Crystal  Space group  Theory  Remark  Total-energy difference E − E_Cc [meV per atom]
Au2GeSe3  Cmc21  r2SCAN meta-GGA  doubtful: it includes the strain energy of another functional's geometry  -31.95
Cu2GeTe3  #44  GAM  doubtful: it includes the strain energy of another functional's geometry  -2.55